At the r²SCAN level, LaNiH$_{3}$ [Cmcm] shows a maximum atomic magnetic moment μ$_{max}$ of 0.73 Bohr magnetons, a magnetic polarization J of 0.18 T, a Fermi-level spin polarization magnitude of 7 % and an E(lowest non-FM order) − E(FM) of 12 meV per magnetic atom.
At the HSE06 level, stibnite (Sb$_{2}$S$_{3}$) shows a calculated minimum direct energy gap of 1.96 eV and a calculated E$_{g}$ (with SOC) of 1.77 eV. When it is measured, the smallest direct gap is 1.72 eV (single crystal, direct, optical absorption) and the band gap is 1.78 eV (298 K, direct).
According to r2SCAN+rVV10, GaThN [Cmcm] has an atomic volume of 20.6 Å³ per atom.
According to vdW-DF3-opt2, Ta$_{2}$Se [P4/nmm] has a heat of formation of -0.46 eV per atom.
At the HSE06 level, NaLiCu$_{2}$Te$_{2}$ [R3m] shows a heat of formation of -0.64 eV per atom.
At the r²SCAN level, LaBiS$_{3}$ [Pnma] shows a total magnetic moment per atom of 0.00 μB/atom.
At the r²SCAN level, Al5Si5C4N6 [P3m1] shows a density of 3.29 g/cm3, an energy relative to competing phases of 95 meV per atom, an atomisation energy per atom of 5.98 eV per atom and a Fermi-level density of states of 0.06 per eV per atom.
At the r²SCAN level, A-type Nd$_{2}$O$_{3}$ shows a shear modulus G of 48 GPa and a tensile modulus of 128 GPa.
At the vdW-DF3-opt2 level, LiWN$_{2}$H$_{3}$ [P$\bar{6}$m2] shows a density of 5.77 g/cm3 and an energy relative to competing phases of 38 meV per atom.
At the linear response in PBEsol level, LaPtGa$_{3}$ [I4mm] shows an electron-phonon coupling parameter λ$_{el}$-ph of 0.50.
According to r²SCAN, Cs2MgSiO4 [I-4] has an atomic volume of 17.3 Å³ per atom.
At the PBEsol level, Rh2Pd2Be3Al [P4/mmm] shows a density of 8.62 g/cm3 and a Fermi-level density of states of 0.17 per eV per atom.
At the r²SCAN level, Ti$_{2}$GaN [P6$_{3}$/mmc] shows a mean interband contribution to Im ε between 800 and 2500 nm of 28.9, an average C$_{abs}$/V of a small sphere in water (λ = 700–1350 nm) of 5.1 μm² per μm³ and an average C$_{abs}$/V of a small sphere in water (λ = 400–700 nm) of 14.2 μm² per μm³.
At the r²SCAN level, Pd2Bi2Sb [R3m] shows a density of 10.11 g/cm3, an energy relative to competing phases of 29 meV per atom, an atomisation energy per atom of 3.32 eV per atom and a Fermi-level density of states of 0.35 per eV per atom.
At the r²SCAN level, ZrGeO4 [I41/a] shows a max-to-min anisotropy ratio of the phonon thermal conductivity at 600 K from r²SCAN BTE calculations of 1.51, a lowest directional κ$_{L}$ at 600 K (r2SCAN, phonon BTE) of 5.00 W m⁻¹ K⁻¹, a ⟨Γ/ω⟩ (phonon BTE, r2SCAN, 600 K) of 2.5 %, a max. principal κ$_{L}$ (600 K, BTE, r2SCAN) of 7.55 W m⁻¹ K⁻¹, a phonon MFP at 50% of cumulative κ$_{L}$ at 600 K from the Boltzmann transport equation with r2SCAN of 14.1 nm and a κ$_{L}$ (avg., isotopically pure, 600 K, r2SCAN-BTE) of 6.76 W m⁻¹ K⁻¹.
According to r²SCAN, ScP$_{3}$O$_{8}$F$_{2}$ [C2] has a heat of formation of -2.77 eV per atom.
According to HSE06, RhTaO4 [P-421m] has a calculated minimum direct energy gap of 3.07 eV.
At the r²SCAN level, Li$_{3}$YBi$_{2}$Se$_{2}$S$_{4}$ [P$\bar{3}$m1] shows a density of 5.11 g/cm3, an energy relative to competing phases of 12 meV per atom and an atomisation energy per atom of 3.78 eV per atom.
At the evGW0 from r2SCAN level, SrMg$_{2}$As$_{2}$ [P$\bar{3}$m1] shows a smallest direct gap from eigenvalue self-consistent GW0 of 2.81 eV.
At the PET-MAD, harmonic (on a structure that the potential relaxed and DFT didn't) level, K$_{3}$BaHTe$_{2}$ [I4mm] (element: Ba) shows a MLIP-predicted lowest ω$_{opt}$(Γ) (< 0 if imaginary) of 49 1/cm, a ML-potential frequency of the top Gamma-point phonon excluding the LO shift of 717 1/cm, a phonon ω$_{min}$ over cell-doubling q (ML potential, < 0 if imaginary) of 30 1/cm, a wavenumber of the largest imaginary mode from a machine-learned force field (written as negative, 0 if absent) of 0 1/cm, a highest phonon wavenumber calculated with a machine-learning force field of 782 1/cm and an average phonon frequency from a machine-learning interatomic potential of 180 1/cm.
According to r²SCAN, Ga2Te3 [Cc] has an atomic volume of 32.3 Å³ per atom.
At the r²SCAN level, FeNiAs [P$\bar{6}$2m] (remark: the magnetic order is undecided) shows a Fermi-level spin polarization magnitude of 17 %.
According to r2SCAN+rVV10, KNaMg$_{2}$As$_{2}$ [P4mm] has a total magnetic moment per atom of 0.00 μB/atom.
According to r²SCAN, Zr$_{3}$O$_{4}$F$_{4}$ [I$\bar{4}$2m] has a heat of formation of -3.81 eV per atom.